Computed values

Calculations on Ca5F38Ge2Ti5 (space group P-1, no. 2) with r²SCAN+U yield a V/N of 15.5 Å³/atom.
Calculations on KSrMn3As3 (space group P4/nmm) with DFT-r2SCAN yield a V/N of 22.9 Å³/atom.
Calculations on strontium digallide (space group P6/mmm, no. 191) with DFT-PBE yield a V/N of 26.3 Å³/atom.
With DFT-PBE, we obtain for SmLuS2F2 (space group P63mc) a V/N of 20.0 Å³/atom.